Relaxed structures from a DFT study of these cases:
- MoCl5 adsorbed on a full inhibitor layer of 1-hexene (bound by BuCHCH2 → BuCHCH2*; 3.3 per nm²) on bare Mo(110)
- MoCl5 adsorbed on a full inhibitor layer of 1-hexene (bound by BuCHCH2 → BuCHCH2*; 3.3 per nm²), less one molecule per cell, on bare Mo(110)

They can include metastable forms and reference structures, such as a clean host or a free molecule. Learned potentials proposed many of the starting structures, and made any amorphous part.

A slab (C30Cl5H60Mo89, net moment 2 μB), relaxed in r2SCAN+rVV10 with the first 44 atoms held:
184
Lattice="12.9631 0 0 -6.1003 11.8623 0 0 0 27.5" pbc="T T F"
Mo 6.482 0 6
Mo 9.15 0.539 6
Mo 11.819 1.078 6
Mo 1.525 1.618 6
Mo 4.194 2.157 6
Mo 6.863 2.696 6
Mo 9.532 3.235 6
Mo -0.762 3.774 6
Mo 1.906 4.314 6
Mo 4.575 4.853 6
Mo 7.244 5.392 6
Mo -3.05 5.931 6
Mo -0.381 6.47 6
Mo 2.288 7.01 6
Mo 4.957 7.549 6
Mo 7.625 8.088 6
Mo -2.669 8.627 6
Mo 0 9.166 6
Mo 2.669 9.706 6
Mo 5.338 10.245 6
Mo -4.957 10.784 6
Mo -2.288 11.323 6
Mo 0 0 8.223
Mo 2.669 0.539 8.223
Mo 5.338 1.078 8.223
Mo 8.007 1.618 8.223
Mo 10.676 2.157 8.223
Mo 0.381 2.696 8.223
Mo 3.05 3.235 8.223
Mo 5.719 3.774 8.223
Mo 8.388 4.314 8.223
Mo -1.906 4.853 8.223
Mo 0.763 5.392 8.223
Mo 3.431 5.931 8.223
Mo 6.1 6.47 8.223
Mo 8.769 7.01 8.223
Mo -1.525 7.549 8.223
Mo 1.144 8.088 8.223
Mo 3.813 8.627 8.223
Mo 6.482 9.166 8.223
Mo -3.813 9.706 8.223
Mo -1.144 10.245 8.223
Mo 1.525 10.784 8.223
Mo 4.194 11.323 8.223
Mo 6.472 0.012 10.415
Mo 9.526 3.237 10.418
Mo 1.899 4.324 10.44
Mo -0.367 6.471 10.435
Mo 4.966 7.545 10.427
Mo 9.139 0.524 10.497
Mo 11.814 1.07 10.453
Mo 1.515 1.626 10.465
Mo 4.186 2.163 10.496
Mo 6.872 2.681 10.454
Mo -0.78 3.769 10.475
Mo 4.555 4.854 10.461
Mo 7.241 5.395 10.485
Mo -3.043 5.917 10.459
Mo 2.287 7.02 10.464
Mo 7.608 8.098 10.461
Mo -2.685 8.612 10.467
Mo -0.007 9.165 10.457
Mo 2.673 9.715 10.452
Mo 5.343 10.248 10.485
Mo -4.925 10.796 10.456
Mo -2.287 11.315 10.46
Mo 5.363 1.055 12.575
Mo 7.998 1.613 12.581
Mo 0.367 2.778 12.613
Mo 3.065 3.184 12.647
Mo 8.404 4.312 12.582
Mo -1.925 4.861 12.57
Mo 0.784 5.415 12.571
Mo 3.39 5.895 12.602
Mo 6.115 6.447 12.593
Mo -1.502 7.579 12.602
Mo 1.118 8.104 12.612
Mo 3.837 8.635 12.554
Mo 6.424 9.148 12.621
Mo -3.796 9.673 12.608
Mo -1.153 10.227 12.581
Mo 1.596 10.738 12.649
Mo -6.089 11.85 12.576
Mo 10.739 2.129 12.659
Mo 5.752 3.81 12.745
Mo 8.786 7.051 12.734
Mo 4.204 11.412 12.739
Mo 2.698 0.572 12.78
C 2.33 9.224 14.299
C 11.645 0.721 14.395
H 12.672 0.212 14.531
C -1.122 2.212 14.519
C 7.07 4.076 14.542
C -2.839 7.299 14.519
H 3.305 8.657 14.498
C 4.048 0.768 14.583
H 5.128 1.092 14.649
H -0.016 2.43 14.587
H 3.619 2.857 14.594
H 8.124 4.479 14.64
C 6.016 5.09 14.615
H 6.46 6.133 14.588
H -1.802 7.728 14.648
C -3.906 8.295 14.63
C 2.565 10.682 14.586
C 3.078 1.858 14.661
H -3.481 9.344 14.664
H 3.222 5.662 14.814
H 3.659 10.819 14.764
H 1.605 8.739 14.971
H 6.232 8.858 14.957
H -1.523 4.901 15.083
H 11.081 0.301 15.232
H 8.244 1.488 15.215
H 6.97 3.229 15.219
H -2.926 6.442 15.183
H -2.186 11.787 15.263
H 0.712 11.235 15.496
H 1.416 2.762 15.624
H 4.186 6.962 15.565
H 10.124 2.764 15.67
C 11.212 2.852 15.746
C 3.849 5.929 15.705
C 1.779 11.282 15.736
H 1.457 1.005 15.797
C 2.08 1.909 15.799
C 5.048 5.007 15.778
H 7.773 7.062 15.821
C 8.099 8.111 15.788
C 6.898 9.031 15.841
H 7.234 10.073 15.792
H 4.723 3.969 15.901
C -1.395 4.3 16.007
H 1.169 6.722 16.014
C 8.248 0.837 16.115
H -0.331 4.397 16.257
Cl -1.14 9.598 16.425
H 4.167 9.553 16.409
H 9.278 0.863 16.489
H 11.506 2.269 16.633
H 1.901 10.645 16.624
H 9.678 4.998 16.738
H 5.604 5.242 16.7
H 8.677 8.274 16.709
H 6.305 1.516 16.752
C 2.931 5.833 16.917
C 1.803 6.847 16.901
H 2.187 7.87 16.907
H 2.523 4.819 16.975
H -1.525 6.903 17.001
C -2.267 4.86 17.125
C 6.079 8.81 17.109
C 7.305 1.371 17.186
C 2.679 2.072 17.194
H 3.396 2.901 17.204
H 7.909 3.47 17.181
H 5.761 7.761 17.153
C 4.87 9.722 17.229
H 5.173 10.774 17.204
H 3.228 1.173 17.475
H 3.537 5.969 17.821
C -1.76 6.145 17.751
H 1.167 6.756 17.781
H 7.181 0.586 17.937
C 7.774 2.64 17.879
H 0.994 3.217 17.877
H 10.604 4.095 17.904
H 6.747 8.968 17.962
Cl -3.776 10.598 18.066
H 0.875 1.492 18.19
C 1.569 2.34 18.206
H 4.328 9.557 18.161
H -0.853 5.967 18.332
H 8.732 2.472 18.378
H -2.501 6.566 18.429
H 7.057 2.955 18.639
Mo -1.489 10.091 18.67
Cl 0.785 9.546 19.082
Cl 4.925 0.302 19.496
C 2.069 2.562 19.625
H 2.801 3.373 19.661
H 2.547 1.662 20.011
Cl -2.211 8.635 20.223
H 1.248 2.824 20.295

A slab (C30Cl5H60Mo89, net moment 2.4 μB), relaxed in r2SCAN+rVV10 with the first 44 atoms held:
184
Lattice="12.9631 0 0 -6.1003 11.8623 0 0 0 27.5" pbc="T T F"
Mo 6.482 0 6
Mo 9.15 0.539 6
Mo 11.819 1.078 6
Mo 1.525 1.618 6
Mo 4.194 2.157 6
Mo 6.863 2.696 6
Mo 9.532 3.235 6
Mo -0.762 3.774 6
Mo 1.906 4.314 6
Mo 4.575 4.853 6
Mo 7.244 5.392 6
Mo -3.05 5.931 6
Mo -0.381 6.47 6
Mo 2.288 7.01 6
Mo 4.957 7.549 6
Mo 7.625 8.088 6
Mo -2.669 8.627 6
Mo 0 9.166 6
Mo 2.669 9.706 6
Mo 5.338 10.245 6
Mo -4.957 10.784 6
Mo -2.288 11.323 6
Mo 0 0 8.223
Mo 2.669 0.539 8.223
Mo 5.338 1.078 8.223
Mo 8.007 1.618 8.223
Mo 10.676 2.157 8.223
Mo 0.381 2.696 8.223
Mo 3.05 3.235 8.223
Mo 5.719 3.774 8.223
Mo 8.388 4.314 8.223
Mo -1.906 4.853 8.223
Mo 0.763 5.392 8.223
Mo 3.431 5.931 8.223
Mo 6.1 6.47 8.223
Mo 8.769 7.01 8.223
Mo -1.525 7.549 8.223
Mo 1.144 8.088 8.223
Mo 3.813 8.627 8.223
Mo 6.482 9.166 8.223
Mo -3.813 9.706 8.223
Mo -1.144 10.245 8.223
Mo 1.525 10.784 8.223
Mo 4.194 11.323 8.223
Mo 6.46 -0.001 10.422
Mo 11.819 1.072 10.448
Mo 9.523 3.235 10.422
Mo 1.899 4.33 10.437
Mo -0.366 6.471 10.443
Mo 4.964 7.549 10.427
Mo 2.678 9.714 10.449
Mo 9.137 0.525 10.487
Mo 1.519 1.626 10.462
Mo 4.188 2.166 10.493
Mo 6.87 2.674 10.455
Mo -0.78 3.769 10.471
Mo 4.557 4.861 10.45
Mo 7.24 5.391 10.483
Mo 9.918 5.914 10.456
Mo 2.283 7.024 10.468
Mo 7.609 8.098 10.453
Mo -2.677 8.621 10.477
Mo -0.008 9.158 10.46
Mo 5.347 10.247 10.479
Mo -4.921 10.796 10.457
Mo -2.289 11.318 10.464
Mo 5.335 1.065 12.572
Mo 7.999 1.606 12.577
Mo 0.367 2.773 12.599
Mo 3.06 3.221 12.626
Mo 8.396 4.297 12.583
Mo -1.928 4.847 12.574
Mo 0.791 5.42 12.575
Mo 3.392 5.911 12.6
Mo 6.124 6.442 12.583
Mo -1.498 7.561 12.594
Mo 1.128 8.114 12.623
Mo 3.829 8.65 12.563
Mo 6.425 9.144 12.613
Mo -3.795 9.675 12.605
Mo 1.61 10.712 12.612
Mo -6.076 11.846 12.572
Mo 10.744 2.123 12.659
Mo 5.747 3.812 12.74
Mo 8.785 7.04 12.718
Mo -1.151 10.219 12.668
Mo 4.228 11.406 12.71
Mo 2.689 0.6 12.781
C 11.666 0.684 14.398
C 2.296 9.385 14.407
H 12.686 0.155 14.531
C -1.085 2.167 14.506
H 0.032 2.364 14.532
H 6.53 6.114 14.549
C -2.873 7.257 14.523
C 2.628 10.854 14.513
C 4.007 0.907 14.58
H 5.089 1.225 14.645
C 3.037 1.99 14.646
H 3.569 2.997 14.561
C 7.043 4.042 14.558
C 6.027 5.098 14.601
C -3.928 8.266 14.615
H 3.255 8.802 14.568
H 8.107 4.411 14.652
H -1.825 7.619 14.67
H -3.524 9.317 14.679
H 3.733 10.908 14.674
H 3.314 6.004 14.791
H 8.169 1.013 14.934
H -2.052 4.743 14.937
H 6.15 8.76 14.963
H 1.588 8.974 15.137
H 11.11 0.283 15.248
H -3.006 6.401 15.179
H 3.846 0.078 15.264
H 6.922 3.21 15.253
Cl -0.873 9.823 15.275
C 8.049 0.013 15.419
H 4.536 7.162 15.351
H -0.369 4.554 15.452
H 0.874 11.686 15.452
C 4.015 6.242 15.632
H 1.376 2.863 15.677
C -1.403 4.335 15.745
H 7.719 7 15.736
C 8.05 8.046 15.744
H 7.191 10.007 15.691
C 2.081 2.039 15.822
C 11.349 2.837 15.761
C 5.047 5.137 15.757
C 6.856 8.971 15.804
H 1.5 1.111 15.866
H 10.284 2.599 15.867
H 4.572 4.161 15.883
H 1.195 6.22 15.951
H 4.214 9.651 16.498
H -1.107 2.41 16.641
H 1.896 4.716 16.569
H 5.619 5.307 16.682
H 8.608 8.163 16.682
C 8.572 0.17 16.844
H 9.661 0.286 16.836
H 9.08 5.114 16.768
C 1.782 5.783 16.768
H -1.516 6.114 16.947
C 3.133 6.473 16.864
H 8.219 2.285 16.964
H 2.967 7.543 17.003
C -1.724 5.046 17.053
C 6.116 8.814 17.128
Cl -3.563 10.733 17.11
C 2.773 2.241 17.171
H 3.334 3.183 17.162
H 5.769 7.78 17.234
H 5.32 10.811 17.247
H 3.497 1.441 17.343
C 4.959 9.779 17.288
H 2.249 11.124 17.411
H 6.857 1.303 17.476
C 7.949 1.381 17.526
C 9.81 4.835 17.536
Mo -1.4 9.831 17.639
H 1.207 5.908 17.685
H 9.626 3.793 17.8
H -1.027 4.686 17.818
H 3.671 6.128 17.754
Cl 0.767 8.896 17.926
H 6.845 8.977 17.929
H 0.996 3.024 18.096
H 4.441 9.647 18.24
C 1.767 2.273 18.314
H 1.26 1.303 18.359
H 9.604 5.442 18.417
Cl -2.399 8.118 18.75
C 8.387 1.52 18.976
Cl -0.955 11.567 19.03
H 9.475 1.604 19.051
H 7.95 2.404 19.445
H 8.079 0.647 19.553
H 2.91 3.559 19.632
C 2.419 2.583 19.654
H 3.174 1.833 19.896
H 1.686 2.597 20.462

A slab (C30H60Mo88), relaxed in r2SCAN+rVV10 with the first 44 atoms held:
178
Lattice="12.9631 0 0 -6.1003 11.8623 0 0 0 27.5" pbc="T T F"
Mo 6.482 0 6
Mo 9.15 0.539 6
Mo 11.819 1.078 6
Mo 1.525 1.618 6
Mo 4.194 2.157 6
Mo 6.863 2.696 6
Mo 9.532 3.235 6
Mo -0.762 3.774 6
Mo 1.906 4.314 6
Mo 4.575 4.853 6
Mo 7.244 5.392 6
Mo -3.05 5.931 6
Mo -0.381 6.47 6
Mo 2.288 7.01 6
Mo 4.957 7.549 6
Mo 7.625 8.088 6
Mo -2.669 8.627 6
Mo 0 9.166 6
Mo 2.669 9.706 6
Mo 5.338 10.245 6
Mo -4.957 10.784 6
Mo -2.288 11.323 6
Mo 0 0 8.223
Mo 2.669 0.539 8.223
Mo 5.338 1.078 8.223
Mo 8.007 1.618 8.223
Mo 10.676 2.157 8.223
Mo 0.381 2.696 8.223
Mo 3.05 3.235 8.223
Mo 5.719 3.774 8.223
Mo 8.388 4.314 8.223
Mo -1.906 4.853 8.223
Mo 0.763 5.392 8.223
Mo 3.431 5.931 8.223
Mo 6.1 6.47 8.223
Mo 8.769 7.01 8.223
Mo -1.525 7.549 8.223
Mo 1.144 8.088 8.223
Mo 3.813 8.627 8.223
Mo 6.482 9.166 8.223
Mo -3.813 9.706 8.223
Mo -1.144 10.245 8.223
Mo 1.525 10.784 8.223
Mo 4.194 11.323 8.223
Mo 6.475 0.012 10.405
Mo 6.875 2.687 10.449
Mo 9.526 3.241 10.421
Mo 1.9 4.319 10.45
Mo -0.365 6.47 10.441
Mo 4.96 7.545 10.434
Mo -4.928 10.796 10.448
Mo -2.288 11.313 10.442
Mo 9.142 0.528 10.493
Mo 11.815 1.073 10.454
Mo 1.515 1.624 10.469
Mo 4.187 2.165 10.494
Mo -0.781 3.768 10.478
Mo 4.551 4.854 10.466
Mo 7.239 5.398 10.493
Mo -3.044 5.918 10.465
Mo 2.287 7.018 10.472
Mo 7.606 8.094 10.464
Mo -2.686 8.608 10.464
Mo -0.008 9.16 10.453
Mo 2.673 9.711 10.455
Mo 5.343 10.245 10.484
Mo 5.374 1.064 12.546
Mo 8.001 1.622 12.56
Mo 0.372 2.774 12.621
Mo 8.396 4.313 12.595
Mo -1.927 4.857 12.572
Mo 0.785 5.412 12.58
Mo 3.385 5.897 12.6
Mo 6.118 6.45 12.608
Mo -1.498 7.593 12.612
Mo 1.118 8.112 12.632
Mo 3.826 8.653 12.575
Mo 6.421 9.145 12.603
Mo -3.798 9.68 12.598
Mo -1.155 10.229 12.557
Mo 1.588 10.724 12.631
Mo 6.869 11.843 12.572
Mo 10.738 2.128 12.676
Mo 3.065 3.177 12.673
Mo 4.199 11.417 12.732
Mo 2.695 0.559 12.759
Mo 5.744 3.809 12.758
Mo 8.791 7.058 12.761
C 11.645 0.683 14.41
C 2.277 9.302 14.384
H 12.666 0.154 14.527
C 4.138 0.676 14.513
C -1.108 2.168 14.541
C -2.811 7.347 14.542
H 5.181 1.105 14.6
H 0.008 2.383 14.581
C 7.046 4.043 14.569
C 6.006 5.078 14.635
H 6.487 6.107 14.603
H -1.772 7.794 14.643
C -3.893 8.33 14.638
H 3.267 8.772 14.564
H -3.485 9.388 14.634
C 2.485 10.778 14.603
C 3.081 1.685 14.682
H 3.531 2.721 14.697
H 8.1 4.445 14.653
H 3.559 10.951 14.821
H 3.26 5.883 14.853
H -2.176 4.709 15.043
H 1.558 8.802 15.053
H 6.284 8.95 15.079
H -2.879 6.511 15.232
H -2.01 11.655 15.154
H 11.09 0.263 15.255
H 7.748 0.753 15.33
H 6.955 3.201 15.26
H 4.439 7.084 15.418
H 0.578 11.239 15.46
H -0.505 4.584 15.595
C 1.623 11.546 15.597
H 1.487 0.651 15.713
C 3.957 6.138 15.688
C 11.292 2.795 15.807
C -1.534 4.302 15.849
C 5.023 5.064 15.795
C 8.151 8.161 15.833
C 2.129 1.529 15.856
H 1.463 2.398 15.891
H 10.236 2.506 15.886
H 4.572 4.07 15.884
H 7.79 7.125 15.859
C 6.972 9.104 15.938
H 7.313 10.144 15.873
H 1.667 4.791 16.397
H 4.276 9.605 16.535
H -1.16 2.361 16.683
H 5.587 5.224 16.729
H 2.427 7.197 16.742
H -4.201 8.274 16.743
H 8.904 5.073 16.783
C 3.084 6.339 16.922
H -1.727 6.011 17.138
C 1.992 11.421 17.073
H 3.428 0.479 17.23
C 2.84 1.403 17.204
C -1.928 4.935 17.181
C 6.194 8.883 17.229
H 3.021 11.768 17.223
H 3.564 2.221 17.315
C 2.242 5.117 17.269
H 5.886 7.831 17.282
H 5.271 10.837 17.314
C 4.979 9.783 17.353
H 1.972 10.368 17.377
H 7.157 1.414 17.615
H 2.862 4.277 17.589
C 9.577 4.705 17.563
H 9.361 3.645 17.708
H 6.124 0.014 17.811
H 3.722 6.612 17.772
C 7.151 0.371 17.955
H -1.273 4.534 17.964
H 1.537 5.333 18.075
H 6.868 9.044 18.078
H 1.152 0.591 18.255
H 1.274 2.337 18.339
H 4.442 9.622 18.29
C 1.866 1.415 18.375
H 9.325 5.224 18.49
C 7.518 0.31 19.431
H 8.53 0.686 19.597
C 2.567 1.303 19.722
H 3.158 0.387 19.78
H 1.383 11.144 19.801
H 3.249 2.143 19.875
H 6.836 0.905 20.041
H 1.855 1.295 20.55

A slab (C30H60Mo88), relaxed in r2SCAN+rVV10 with the first 44 atoms held:
178
Lattice="12.9631 0 0 -6.1003 11.8623 0 0 0 27.5" pbc="T T F"
Mo 6.482 0 6
Mo 9.15 0.539 6
Mo 11.819 1.078 6
Mo 1.525 1.618 6
Mo 4.194 2.157 6
Mo 6.863 2.696 6
Mo 9.532 3.235 6
Mo -0.762 3.774 6
Mo 1.906 4.314 6
Mo 4.575 4.853 6
Mo 7.244 5.392 6
Mo -3.05 5.931 6
Mo -0.381 6.47 6
Mo 2.288 7.01 6
Mo 4.957 7.549 6
Mo 7.625 8.088 6
Mo -2.669 8.627 6
Mo 0 9.166 6
Mo 2.669 9.706 6
Mo 5.338 10.245 6
Mo -4.957 10.784 6
Mo -2.288 11.323 6
Mo 0 0 8.223
Mo 2.669 0.539 8.223
Mo 5.338 1.078 8.223
Mo 8.007 1.618 8.223
Mo 10.676 2.157 8.223
Mo 0.381 2.696 8.223
Mo 3.05 3.235 8.223
Mo 5.719 3.774 8.223
Mo 8.388 4.314 8.223
Mo -1.906 4.853 8.223
Mo 0.763 5.392 8.223
Mo 3.431 5.931 8.223
Mo 6.1 6.47 8.223
Mo 8.769 7.01 8.223
Mo -1.525 7.549 8.223
Mo 1.144 8.088 8.223
Mo 3.813 8.627 8.223
Mo 6.482 9.166 8.223
Mo -3.813 9.706 8.223
Mo -1.144 10.245 8.223
Mo 1.525 10.784 8.223
Mo 4.194 11.323 8.223
Mo 6.48 0.015 10.413
Mo 11.816 1.078 10.44
Mo 9.522 3.238 10.412
Mo 1.895 4.317 10.449
Mo -0.366 6.474 10.435
Mo 4.961 7.548 10.432
Mo 2.676 9.695 10.449
Mo 9.13 0.527 10.486
Mo 1.512 1.626 10.47
Mo 4.187 2.163 10.493
Mo 6.871 2.684 10.451
Mo -0.782 3.766 10.482
Mo 4.551 4.856 10.469
Mo 7.238 5.397 10.489
Mo -3.042 5.917 10.458
Mo 2.295 7.016 10.475
Mo 7.604 8.095 10.467
Mo -2.683 8.609 10.465
Mo 0.009 9.174 10.47
Mo 5.341 10.243 10.476
Mo -4.924 10.797 10.451
Mo -2.284 11.315 10.451
Mo 5.369 1.065 12.57
Mo 8.001 1.605 12.582
Mo 0.353 2.77 12.642
Mo 8.399 4.31 12.582
Mo -1.928 4.864 12.56
Mo 0.771 5.393 12.581
Mo 3.395 5.9 12.594
Mo 6.105 6.447 12.615
Mo -1.51 7.581 12.617
Mo 1.101 8.059 12.616
Mo 3.815 8.679 12.603
Mo 6.433 9.136 12.601
Mo -3.795 9.677 12.61
Mo -1.148 10.223 12.56
Mo 4.233 11.399 12.621
Mo -6.082 11.852 12.57
Mo 10.723 2.128 12.66
Mo 3.056 3.18 12.657
Mo 1.582 10.764 12.717
Mo 2.692 0.561 12.765
Mo 5.748 3.802 12.754
Mo 8.788 7.055 12.751
C 2.226 9.204 14.31
C 11.554 0.643 14.364
H 12.563 0.112 14.529
C 4.066 0.724 14.541
C 7.096 4.049 14.548
C -2.837 7.303 14.545
H 5.124 1.105 14.626
C 11.752 2.126 14.567
H 3.547 2.792 14.644
H 8.138 4.489 14.633
C 6.02 5.046 14.631
H 6.454 6.096 14.612
C -3.91 8.299 14.644
H 3.273 8.827 14.573
H -3.481 9.348 14.648
C 3.048 1.775 14.665
H -0.11 2.341 14.667
H -1.796 7.734 14.663
H 1.506 8.432 14.698
H 3.223 5.61 14.902
C 1.976 10.547 14.884
H 6.277 8.953 15.01
H 10.911 0.168 15.117
H 7.033 3.204 15.235
H -1.579 4.783 15.19
H -2.923 6.442 15.205
H 2.901 11.025 15.21
H -2.128 11.721 15.2
H -0.098 10.487 15.459
H 4.21 6.905 15.61
H 1.421 0.854 15.748
H 6.96 0.999 15.675
H 9.98 2.671 15.651
C 2.085 1.722 15.838
H 1.445 2.61 15.803
C 11.068 2.731 15.787
C 5.07 4.945 15.809
C 3.873 5.873 15.77
C 8.112 8.147 15.827
H 7.296 10.139 15.835
H 4.737 3.906 15.913
H 7.745 7.112 15.86
C 6.938 9.103 15.891
C 0.874 10.729 15.909
C -1.498 4.163 16.101
H 1.193 6.644 16.198
H -0.433 4.2 16.37
H 4.262 9.767 16.392
C 6.952 0.272 16.501
H 11.3 2.112 16.67
H 5.641 5.16 16.728
H 8.706 8.272 16.746
H 1.01 10.007 16.732
H 9.604 4.938 16.844
H 9.066 0.494 16.892
H 2.279 7.827 16.935
H 6.013 0.43 17.045
C 3.01 5.793 17.023
H -1.576 6.791 17.03
C 1.882 6.812 17.032
H 2.6 4.779 17.111
C 6.099 8.903 17.148
C 2.777 1.677 17.201
C -2.343 4.763 17.22
H 5.73 7.87 17.168
H 3.351 0.748 17.297
H 3.508 2.493 17.27
H 8.022 2.736 17.309
C 4.93 9.87 17.251
H 5.279 10.906 17.273
C 8.119 0.571 17.437
C -1.765 6.044 17.804
H 3.652 5.941 17.899
H 10.514 4.019 18.018
H 1.305 6.767 17.957
H 6.748 9.01 18.026
C 8.014 1.951 18.07
H 1.221 2.722 18.249
H 4.339 9.698 18.153
H 2.055 11.667 18.22
H 1.049 0.978 18.27
H -0.814 5.841 18.301
C 1.786 1.787 18.352
H -2.439 6.487 18.54
H 7.085 2.052 18.637
H 8.845 2.147 18.751
C 2.458 1.74 19.717
H 3.181 2.552 19.821
H 2.998 0.8 19.854
H 1.735 1.83 20.528

A slab (C30Cl5H60Mo89, net moment 1.8 μB), relaxed in r2SCAN+rVV10 with the first 44 atoms held:
184
Lattice="12.9631 0 0 -6.1003 11.8623 0 0 0 27.5" pbc="T T F"
Mo 6.482 0 6
Mo 9.15 0.539 6
Mo 11.819 1.078 6
Mo 1.525 1.618 6
Mo 4.194 2.157 6
Mo 6.863 2.696 6
Mo 9.532 3.235 6
Mo -0.762 3.774 6
Mo 1.906 4.314 6
Mo 4.575 4.853 6
Mo 7.244 5.392 6
Mo -3.05 5.931 6
Mo -0.381 6.47 6
Mo 2.288 7.01 6
Mo 4.957 7.549 6
Mo 7.625 8.088 6
Mo -2.669 8.627 6
Mo 0 9.166 6
Mo 2.669 9.706 6
Mo 5.338 10.245 6
Mo -4.957 10.784 6
Mo -2.288 11.323 6
Mo 0 0 8.223
Mo 2.669 0.539 8.223
Mo 5.338 1.078 8.223
Mo 8.007 1.618 8.223
Mo 10.676 2.157 8.223
Mo 0.381 2.696 8.223
Mo 3.05 3.235 8.223
Mo 5.719 3.774 8.223
Mo 8.388 4.314 8.223
Mo -1.906 4.853 8.223
Mo 0.763 5.392 8.223
Mo 3.431 5.931 8.223
Mo 6.1 6.47 8.223
Mo 8.769 7.01 8.223
Mo -1.525 7.549 8.223
Mo 1.144 8.088 8.223
Mo 3.813 8.627 8.223
Mo 6.482 9.166 8.223
Mo -3.813 9.706 8.223
Mo -1.144 10.245 8.223
Mo 1.525 10.784 8.223
Mo 4.194 11.323 8.223
Mo 11.808 1.06 10.441
Mo 6.879 2.676 10.448
Mo 9.535 3.261 10.432
Mo 1.904 4.299 10.417
Mo 4.553 4.86 10.444
Mo -0.381 6.449 10.447
Mo 4.967 7.563 10.44
Mo 2.669 9.713 10.447
Mo -2.283 11.326 10.445
Mo 0.368 11.854 10.422
Mo 9.146 0.536 10.499
Mo 1.504 1.622 10.464
Mo 4.196 2.157 10.485
Mo -0.782 3.757 10.481
Mo 7.245 5.402 10.492
Mo -3.038 5.936 10.462
Mo 2.277 7.009 10.461
Mo 7.627 8.094 10.454
Mo -2.674 8.636 10.469
Mo -0.008 9.15 10.463
Mo 5.341 10.25 10.464
Mo -4.924 10.78 10.456
Mo 0.012 0.029 12.558
Mo 5.335 1.067 12.57
Mo 8.003 1.625 12.559
Mo 0.365 2.775 12.597
Mo 3.056 3.221 12.594
Mo 8.384 4.323 12.574
Mo 0.73 5.358 12.562
Mo 3.414 5.896 12.57
Mo 6.074 6.415 12.575
Mo -1.539 7.537 12.636
Mo 1.184 8.147 12.609
Mo 3.821 8.637 12.566
Mo -3.821 9.758 12.583
Mo 1.582 10.724 12.645
Mo 10.723 2.122 12.707
Mo 5.735 3.801 12.739
Mo -2.007 4.843 12.711
Mo 6.457 9.155 12.667
Mo -1.144 10.218 12.659
Mo 4.184 11.354 12.691
Mo 2.68 0.596 12.759
Mo 8.802 7.091 12.778
C 11.689 0.671 14.332
H 8.374 6.354 14.419
C 2.314 9.323 14.417
H -0.156 0.411 14.47
C 4.021 0.912 14.547
Cl 0.237 6.835 14.475
C 8.059 8.627 14.511
H 5.838 9.325 14.528
H 5.068 1.332 14.621
C 2.957 1.906 14.635
H 3.371 2.958 14.61
C 7.033 3.99 14.569
C 5.969 5.001 14.642
H 6.389 6.04 14.636
H 3.313 8.803 14.578
C 2.512 10.803 14.599
H 8.076 4.365 14.703
H 3.233 5.628 14.737
C 11.395 2.031 14.818
H -4.224 9.474 14.774
H 3.576 10.989 14.829
H 5.067 11.77 14.925
H -0.67 2.651 14.965
C 8.69 7.343 15.018
H 1.641 8.864 15.144
Cl -1.247 9.709 15.103
H 3.945 0.064 15.223
H 6.918 3.121 15.221
Cl -2.266 5.012 15.189
C 6.693 8.888 15.164
H 0.588 11.415 15.325
H 7.928 0.773 15.468
Mo -2.137 7.428 15.51
H 6.278 7.92 15.46
C 1.637 11.561 15.592
H 1.431 0.848 15.731
C 3.775 5.822 15.697
H 4.115 6.864 15.668
C 1.996 1.784 15.807
H 1.264 2.599 15.773
H 9.649 2.828 15.847
C 4.972 4.893 15.781
H 4.638 3.853 15.87
H 8.215 7.001 15.946
C 10.464 2.123 16.022
H 6.939 10.826 16.105
H 9.992 1.144 16.164
C 6.689 9.799 16.392
H 4.538 10.075 16.459
H 2.254 4.655 16.668
H 5.513 5.101 16.716
H 1.935 6.367 16.663
H 6.107 1.558 16.847
C 2.733 5.633 16.796
H -1.193 3.43 17.13
H 7.485 9.463 17.06
C 5.351 9.746 17.119
H 1.882 10.076 17.138
C 1.819 11.167 17.061
H 3.395 0.925 17.205
C 2.723 1.79 17.156
H 3.362 2.678 17.228
C 11.215 2.501 17.299
Cl -3.215 8.626 17.318
Cl -0.711 6.824 17.381
H 5.129 8.699 17.361
H 2.772 11.563 17.43
H 11.964 1.728 17.498
H 8.751 3.883 17.567
H -0.237 11.102 17.683
C 6.503 1.294 17.833
C 0.67 11.658 17.944
H 7.414 1.878 17.994
C 3.287 5.754 18.209
H 5.497 11.633 18.179
H 1.118 0.883 18.258
C 1.779 1.754 18.35
H 1.131 2.638 18.329
H 10.032 4.823 18.332
H 3.812 6.704 18.348
C 9.423 3.92 18.428
H 3.987 4.95 18.45
C 5.345 10.573 18.396
C 10.309 2.68 18.515
H 5.764 1.617 18.569
H 9.694 1.781 18.649
H 2.474 5.717 18.935
H 4.399 10.476 18.931
H 0.895 11.406 18.984
H 6.146 10.254 19.066
H 8.804 4.025 19.321
H 10.935 2.754 19.41
H 3.152 0.792 19.721
C 2.53 1.689 19.672
H 3.184 2.557 19.791
H 1.847 1.671 20.522
